{"formula": "Fe2Pt4Ni3", "sg": "C2/m", "case": "neutral Fe-on-Ni antisite (next to 4 Fe and 8 Pt), 36-atom cell, from the pure elements", "xc": "r²SCAN", "formation energy [eV]": -0.17}
{"formula": "Mg2Pt5Sb", "sg": "Pbam", "case": "neutral Mg-on-Sb antisite, 32-atom cell, from the pure elements", "xc": "r²SCAN", "formation energy [eV]": -1.29}